Computed values

Within PBE0-D3(BJ)//ωB97X-D3(BJ), the gas-phase formation of GeCl(NH2)3 and HCl from GeCl2(NH2)2 and NH3 by protonolysis is found to have a reaction enthalpy at 298 K of 57.9 kJ/mol.
An O atom (bonded to 2 Al at 1.76 to 1.84 Å and 1 Ga at 1.80 Å; 2.8 Å from the defect's centre; 0.2 Å into the amorphous Al2O3 from the interface) at an O vacancy with added F (charge +1; 1.2 Å into the amorphous In3GaZn2O8 from the interface) in a stack of amorphous Al2O3 film on amorphous In3GaZn2O8 was studied in PBEsol ΔSCF on HSE06 geometries (remark: atoms' shifts narrowly missed their lab check; one small model of the interface), where its core-level O 1s binding-energy shift (relative to the same atom without the defect) equals 0.58 eV, its initial-state part of the O 1s shift (relative to the same atom without the defect) equals 0.58 eV and its final-state (screening) part of the O 1s shift (relative to the same atom without the defect) equals 0.00 eV.
Within harmonic transition-state theory on RPBE//rev-vdW-DF2, the reaction Al(Me-amd)(CH3)2* → Al(Me-amd)(CH3)* + CH3* on Al-terminated Ni2Al3(10-11) (Me-amd: N,N'-dimethylacetamidinate) is found to have a log10 of the forward rate constant in s⁻¹ (200 °C) of 7.6, a log10 of the forward rate constant in s⁻¹ (300 °C) of 8.5, a log10 of the forward rate constant in s⁻¹ (400 °C) of 9.1, a log10 of the backward rate constant in s⁻¹ (300 °C, per site at unit coverages) of 0.5 and a log10 of the reaction probability per collision from the gas (300 °C) of -8.8.
Within r2SCAN+rVV10, the etch step (*O)3Si(OH) + HF(g) → (*O)2SiF(OH) + *OH (HF breaking the Si-O back bond) on (10-10) α-quartz SiO2 bearing 7.6 vicinal OH groups per nm² (1.31 nm² supercell) (remark: this method missed its lab check on barriers) is found to have an activation barrier (from the adsorbed state) of 1.94 eV and a transition-state energy (relative to the separated reactants) of 1.26 eV.
A Zn atom (neighbours O at 1.90, 1.98 and 2.03 Å; H at 1.67 Å; nearest metal Ga at 2.98 Å; 1.67 Å from the defect) at an O vacancy holding one H (charge 0; as H on metal; the missing O was bonded to 1 Ga and 3 Zn; nearest metals Zn at 1.8 Å, Zn at 1.9 Å, Ga at 1.9 Å, Ga at 2.9 Å and Zn at 3.0 Å) in non-crystalline Ga-Zn oxide of metal composition Ga:Zn = 1:1 was studied in LAK on r2SCAN geometries (remark: a learned potential made the glass; it may ionize in a larger cell; this form is never the stable one in HSE06), where its net s spin on the atom (in its PAW sphere) equals 0.002 electrons, its net p spin on the atom (in its PAW sphere) equals 0.007 electrons and its net d spin on the atom (in its PAW sphere) equals 0.011 electrons.
Within r²SCAN, interstitial H at the Σ5 (310)[001] symmetric tilt grain boundary in diamond-cubic Si (most stable site, charge 0, one solute atom per 0.94 nm²) is found to have a shortest H-Si distance from the solute of 1.61 Å, a Bader charge of the H solute of -0.63 e, a Hirshfeld magnetic moment of the H solute of 0.02 μB and a Voronoi volume of the H solute of 19.0 Å³.
Within HSE06-D3//r2SCAN+rVV10, WF6 on the fluorinated α-Al2O3 (1-102) face with 8.2 on-top F and 8.2 bridging F per square nanometre (intact molecule, surface coverage 0.82 nm^-2) (remark: not checked against measurements; the surface is metastable, as it has a lower form; a bond of the surface opens) is found to have an adsorption energy (negative if bound) of -0.89 eV.
Within PBEsol ΔSCF on HSE06 geometries, a Hf atom (bonded to 6 O at 2.06 to 2.30 Å; 2.1 Å from the defect's centre; 4.0 Å into the orthorhombic Hf0.5Zr0.5O2 from the interface) at an O vacancy (charge -2; 4.5 Å into the orthorhombic Hf0.5Zr0.5O2 from the interface) in a stack of o-Hf0.5Zr0.5O2(100) on a-SiO2 (remark: atoms' shifts narrowly missed their lab check; one small model of the interface; the alloy is an ordered stand-in; the frozen core made Hf's shifts 21% too large in test molecules) is found to have a core-level Hf 4f binding-energy shift (relative to the mean line inside the orthorhombic Hf0.5Zr0.5O2 without the defect) of -0.93 eV, an initial-state part of the Hf 4f shift (relative to the mean line inside the orthorhombic Hf0.5Zr0.5O2 without the defect) of -0.36 eV and a final-state (screening) part of the Hf 4f shift (relative to the mean line inside the orthorhombic Hf0.5Zr0.5O2 without the defect) of -0.57 eV.
A Si dangling bond (backed by three Si, a centre of the Pb family) with added F near the interface of SiO2/Si(001) (model 2) (depth in Si = 1.1 Å, relative to interface 1) was studied in HISS (remark: one site in one model; the site was built around H, so may be tight; a lower structure may be missing; not checked against measurements), where its binding energy (positive if bound) relative to a free F atom (charge 0 before and after) equals 5.56 eV, its binding energy (positive if bound) relative to a free F atom (Fermi level at the VBM of Si) equals 5.56 eV, its binding energy (positive if bound) relative to a free F atom (Fermi level at mid-gap of Si) equals 5.56 eV and its binding energy (positive if bound) relative to a free F atom (Fermi level at the CBM of Si) equals 5.47 eV.
a stack of two identically oriented GaSe monolayers with a lateral offset midway between those of AbbA BccB and AbbA CaaC (2 GPa pressure applied perpendicular to the layers, first letter is the lowest site, anion sites in capitals) was studied in HSE06-D3(BJ) on r2SCAN+rVV10 geometries (remark: not checked against measurements; sensitive to the layer spacing, which this method didn't relax), where its energy (enthalpy) relative to AbbA BccB stacking equals 37.32 meV per unit cell.
Within r2SCAN molecular dynamics, one impact of a neutral 5 eV F atom on freestanding graphene (incident along the normal, aimed at a point 0.1 Å from the highest C atom, on a line that passes 0.10 Å from C at the top and 1.36 Å from C at the top, slab at 0 K) (remark: one trajectory, not a mean) is found to have a greatest depth of the F (below the host's highest atom, negative above it) of -1.17 Å and a closest approach of the projectile to any C atom of 1.10 Å.
Within r2SCAN with half a core hole, an O atom (neighbours Ga at 1.85 Å (which has 4 O), Ga at 1.97 Å (5 O), In at 2.25 Å (6 O), In at 2.63 Å (6 O)) in amorphous In-Ga-Zn oxide (In:Ga:Zn = 3:2:1) (defect-free, quenched sample 3, 1 eV broadening, energy scale calibrated to ZnO's measured peak) (remark: such values missed their lab check; a learned potential made the glass) is found to have an onset of the O K-edge absorption (where the cross-section reaches 0.25 Mb) of 532.34 eV, a centroid of the O K-edge absorption (over 528 to 548 eV) of 538.64 eV, a peak energy of the O K-edge absorption (1st of 2 peaks) of 534.5 eV and a peak energy of the O K-edge absorption (2nd of 2 peaks) of 539.1 eV.
Within HSE06 (relaxed in HSE06), interstitial H in amorphous In-Ga-Zn oxide (In:Ga:Zn = 5:1:6) (162-atom sample no. 6, Fermi level at the conduction band minimum, against ½H2) (remark: a learned potential made the glass; the activation energy is too high, to judge by measurements) is found to have a lowest formation energy plus long-range migration barrier (charge +1) of 0.00 eV.
Within r²SCAN, an O atom (bonded to 2 Ga and 1 Zn; 3.17 Å from the defect) at an O vacancy holding two H (charge +2; as one H on metal and a hydroxyl; the missing O was bonded to 1 In, 1 Ga and 1 Zn; nearest metals Zn at 1.9 Å, Ga at 2.1 Å, In at 2.9 Å, Ga at 3.3 Å and Ga at 3.3 Å) in amorphous In-Ga-Zn-O (In:Ga:Zn = 1:2:1) (remark: not checked against measurements; a learned potential made the glass; without the cell's charged background, about 0.2 eV higher per unit of positive charge; with the core hole its sign may differ) is found to have an initial-state O 1s binding-energy shift (relative to its element's mean in the defect-free film) of 0.29 eV and an initial-state O 1s binding-energy shift (relative to the same atom without the defect) of 0.15 eV.
the Si3H8* → SiH3SiH2SiH2* + H* step on Si-terminated t-MoSi2(112) at a C6H6 precoverage of 1.8 nm⁻² (1.65 nm² surface supercell) was studied in harmonic transition-state theory on rev-vdW-DF2 (remark: this method missed its lab check on clean surfaces' barriers; an adsorbed state may be short-lived), where its log10 of the backward rate constant in s⁻¹ (300 °C, per site at unit coverages) equals 0.8.
an O vacancy in amorphous SnO2 (mean over 3 sites with 2 Sn around the O site) was studied in HSE (remark: a learned potential made the glass; probably too shallow; leaves out levels buried in the valence band; some of its traps are shallow in r2SCAN, and may ionise in a larger cell), where its filled Kohn-Sham defect level relative to the conduction band minimum (charge 0) equals -1.36 eV.
Within optB88-vdW//rev-vdW-DF2, the reaction Al(N(CH3)2)2(CH3)* → Al(N(CH3)2)2* + CH3* on Al-terminated D023-ZrAl3(110) (remark: this method puts whole depositions too far uphill) is found to have a reaction energy (each species adsorbed separately) of 0.31 eV.
Within r²SCAN, a Si vacancy near the interface of a ZrO2/SiO2 stack on Si(001) (Si region, 1.7 Å from its upper (001) boundary with SiO2 (interface no. 1), 4 Si in the site's first coordination shell) (remark: one site in one model; shallow levels aren't counted; a nearby site is lower; a lower state of another sort isn't counted; the defect moves or rebonds away from this site; includes a wider rearrangement of the stack) is found to have a stable charge with the Fermi level at the VBM of Si of 1 e and a stable charge with the Fermi level at the CBM of Si of -1 e.
Within r2SCAN on HSE06 geometries, a Pd atom occupying a Ga lattice site (PdGa) in GaN (charge -1, spin 1, about Cs symmetry, nucleus: N with 3 Ga at 1.90 to 1.91 Å and 1 Pd at 2.14 Å, 2.14 Å from the atom with the most spin) is found to have a quadrupole coupling eQVzz/h of ¹⁴N of 0.43 MHz and a net spin on the atom (in its Voronoi cell) of 0.233 electrons.
the gas-phase dissociative electron attachment e⁻ + GaF3(SMe2) → GaF2(SMe2)⁻ (as loosely held pieces) + F was studied in CCSD(T)//ωB97X-D3(BJ) (remark: not checked against measurements), where its thermochemical threshold energy at 0 K equals 3.22 eV.
Within PBEsol ΔSCF on r2SCAN+rVV10 geometries, a surface Ta atom (bonded to 5 N, and to C of the adsorbate; 0.6 Å below the adsorbate-free surface's top heavy atom) beside intact adsorbed Pt(MeCp)Me3 on adsorbate-free cubic-phase TaN(100) with structural distortion (adsorbed at an areal density of 0.65/nm²) (remark: its lab check passed, but had no case like this; the thin slab distorts; the surface is metastable, as it has a lower form; partly dissociated, with a bond stretched by over 18%; the slab is probably too thin, so it may be 0.4 eV off) is found to have a core-level Ta 4f7/2 binding-energy shift (relative to the substrate's own line) of -0.11 eV.
Within BEEF-vdW on rev-vdW-DF2 geometries, an ordered monolayer of the phosphonic acid C12H27O3P (R-PO(OH)2 → RPO3H* + ½ H2, R = dodecyl) on pristine Ru(0001) (coverage 4.54 molecules nm⁻², 2 per surface cell) (remark: this kind of calculation missed its lab check; such changes were mostly too negative) is found to have a change in work function on coating of -2.47 eV.
Within r²SCAN, an O atom (bonded to 1 In and 2 Ga; 3.94 Å from the defect) at an O vacancy (charge +2; the missing O was bonded to 1 In and 2 Ga; nearest metals In at 2.4 Å, Ga at 2.5 Å, Ga at 2.6 Å, Ga at 2.8 Å and Ga at 3.2 Å) in non-crystalline In-Ga oxide of metal composition In:Ga = 1:2 (remark: not checked against measurements; a learned potential made the glass; includes a lasting rearrangement of the glass; without the cell's charged background, about 0.2 eV higher per unit of positive charge; with the core hole its sign may differ) is found to have an initial-state O 1s binding-energy shift (relative to its element's mean in the defect-free film) of 0.18 eV and an initial-state O 1s binding-energy shift (relative to the same atom without the defect) of 0.29 eV.
Within HSE, N on O's site in monoclinic ZrO2 in P21/c (on the O site with 3 Zr neighbours at a mean 2.09 Å, net spin 0 μB at charge +3 and 1 μB at charge +2, in a metastable form at charge +3) (remark: one charge is never the lowest (negative U); a lower electronic state was found; such energies were too low in their lab check) is found to have a vertical emission energy if radiative (electron capture at charge +3) of 3.15 eV.
An Au atom occupying a Si lattice site (AuSi) in zinc-blende Si0.5Ge0.5 (an ordered alloy, charge 0, spin 1/2, about Cs symmetry, nucleus: Si with 4 Ge at 2.40 to 2.42 Å, 4.5 Å from the atom with the most spin, mean of 2 alike) was studied in DD-PBE0 on HSE06 geometries (remark: not the lowest state that a search found; the ground state is unsure; sensitive to the k-mesh), where its net spin on the atom (in its Voronoi cell) equals 0.013 electrons.
A Cl atom (bonded to W, and to Al of the surface; Cl-W 2.47 Å, Cl-surface Al 2.34 Å; one of 2 alike) of intact adsorbed WCl6 on clean NiAl(110) (adsorbed at an areal density of 1.08/nm²) was studied in PBEsol ΔSCF on r2SCAN+rVV10 geometries (remark: its lab check passed, but had no case like this; partly dissociated, with a bond stretched by over 18%; may be in another magnetic state; at best metastable, as a reacted form is lower), where its core-level Cl 2p3/2 binding energy (from the Fermi level, calibrated to one measured line) equals 198.82 eV.
Within DD-r2SCAN, the complex formed by a F-site vacancy and an O atom occupying a F lattice site (VF–OF) in CaF2 in #225 (lowest-energy structure taken separately for each charge) (remark: not checked against measurements) is found to have a transition level above valence band (+1/0) of 6.35 eV, a pressure coefficient of the transition level's height above the valence band (+1/0) of -12 meV/GPa and a pressure coefficient of the transition level's depth below the conduction band (+1/0) of 83 meV/GPa.
Mn-substituted SiGe (F-43m, 3.12% Mn occupancy on the Si site, 7.3×10²⁰ cm⁻³) (ordered alloy, neutral dopants in a periodic supercell, undoped r2SCAN lattice parameters, without SOC) was studied in TASK on r2SCAN geometries (remark: not checked against measurements; its carriers are neither clearly free nor bound; the valence band edge is ill-defined), where its mean energy of the minority-spin Mn d level in the conduction band (above the valence band edge) equals 2.28 eV, its bottom of the minority-spin Mn d level in the conduction band (above the valence band edge) equals 1.57 eV, its top of the minority-spin Mn d level in the conduction band (above the valence band edge) equals 3.36 eV, its filling of the minority-spin Mn d level in the conduction band equals 0.0 % and its share on Mn of the minority-spin Mn d level in the conduction band equals 43 %.
An H atom (neighbours Zn at 1.92 Å (which has 4 O), In at 1.95 Å (5 O), In at 2.11 Å (5 O); nearest O at 2.39 and 2.39 Å) at interstitial H (charge -1; as H on metal; nearest metals Zn at 1.9 Å, In at 1.9 Å, In at 2.1 Å, In at 3.1 Å and In at 3.2 Å) in amorphous In-Ga-Zn-O (In:Ga:Zn = 3:1:1) was studied in r²SCAN (remark: such values missed their lab check, which had only other elements; a learned potential made the glass; usually not the lowest form at this charge; includes a lasting rearrangement of the glass), where its quadrupole coupling C_Q of ²H equals -0.027 MHz and its field-gradient asymmetry η equals 0.65.
Within r2SCAN molecular dynamics, one impact of a neutral 25 eV Cl atom on reconstructed, unterminated β-Si3N4(0001) slab (normal incidence, impact parameters 1.78 Å to N (0.8 Å deep) and 0.46 Å to Si (1.9 Å deep), slab at 0 K, depth measured from the topmost host atom, positive inward) (remark: one trajectory, not a mean) is found to have a depth of the projectile (at 0.8 fs) of -2.11 Å, a depth of the projectile (at 6.1 fs) of -1.48 Å, a depth of the projectile (at 11.4 fs) of -0.85 Å, a depth of the projectile (at 16.8 fs) of -0.22 Å, a depth of the projectile (at 22.8 fs) of 0.40 Å and a depth of the projectile (at 25 fs) of 0.56 Å.
Sn_5 cluster adsorbed on a freestanding MoS2 monolayer with a top-side S vacancy concentration of 1/16 (most stable configuration found, no reaction with the surface) was studied in GGA-PBEsol (remark: the same calculation in r2SCAN+rVV10 missed its lab check; each separated part has a vacancy of its own), where its binding energy per atom against isolated adatoms (positive if bound) equals -0.33 eV, its energy to detach one atom as an isolated adatom equals 0.12 eV and its energy to split into adsorbed clusters of 3 and 2 atoms equals 0.07 eV.
Within r2SCAN with semicore states, a Ga atom (bonded to 4 O at 1.80 to 1.88 Å) (the higher in coupling of 2 such) in amorphous Ga-Zn oxide (Ga:Zn = 2:1) (defect-free, quenched sample 4) (remark: such values missed their lab check; a learned potential made the glass) is found to have a quadrupole coupling C_Q of ⁷¹Ga of 13.3 MHz.